Task: estimate the DFT-LDA result for CO2 (P4_2/mnm) (remark: doubtful: it includes the strain energy of another functional's geometry).
Answer: total energy with respect to the Pa-3 structure 6.85 meV per atom